DFT-r2SCAN gives near-interface C_O with added H in a-SiO2/a-InGaZnO4 (model 2) (6.6 Å deep in a-InGaZnO4, measured from interface 1) (remark: one site in one model; includes a wider rearrangement of the stack; an unsure charge correction; the passivant doesn't stay bonded at the defect; its depth differs with its charge; not checked against measurements) an energy required to remove the H atom to a free atom, with the Fermi level at the VBM of amorphous InGaZnO4 of 4.81 eV, a binding energy of H relative to a free H atom (positive if bound), Fermi level at midgap of amorphous InGaZnO4 of 4.05 eV and a binding energy of H relative to a free H atom (positive if bound), Fermi level at the CBM of amorphous InGaZnO4 of 3.30 eV.

DFT-HSE06 predicts that an N vacancy with added H near the interface of Si3N4 on the polar faces of GaN (3.9 Å into the GaN from interface 1, the Ga face, (0001), of GaN against Si3N4) (remark: one site in one model; the passivant doesn't stay bonded at the defect; not checked against measurements) has an energy released on binding a free H atom, with the defect in charge state +2 both before and after of 3.32 eV, a binding energy with respect to free atomic hydrogen (positive if favorable) for a Fermi level at the GaN valence band edge of 2.81 eV and a H removal energy referenced to the free atom at EF = (Ec + Ev)/2 of GaN (positive if bound) of 2.13 eV.